Within one-shot HSE06 on r2SCAN+rVV10 orbitals and geometries, a freestanding nanosheet of polar Pmn2_1-phase HfO₂ with (011) faces and 5 cation layers (indexed on a 3.4 × 5.1 × 3.8 Å cell, 1×2 cell, with 1 × (O²⁻ added on the positive face and O²⁻ taken off on the negative face) per 87 Å² cell) (remark: not checked against measurements; includes the effect of the field from its faces' net charge; it may have no barrier to the lower form; only metastable) is found to have a slab energy in excess of the bulk crystal divided by the total area of both surfaces of 1.187 J/m^2 and a ΔE vs. bulk monoclinic (P21/c) of 458.1 meV per cation. a free-standing (001) film of 6 cation layers cut from tetragonal (P42/nmc) Hf0.5Zr0.5O2 (indexed on a 3.6 × 3.6 × 5.2 Å cell, Hf and Zr in alternate planes, with 1 HF taken up on each face per 26 Å² cell) was studied in r2SCAN on r2SCAN+rVV10 geometries (remark: not checked against measurements; the film left that phase as it relaxed, and what it became depends on the search), where its surface excess energy per unit area relative to the parent crystal and gaseous HF at 0 K, averaged over both sides equals -0.135 J/m^2, its E_rel w.r.t. monoclinic P21/c bulk and HF(g) at 0 K equals 77.7 meV per cation and its total-energy change on adsorption per HF added to the pristine slab (negative if stabilizing) equals -2.499 eV.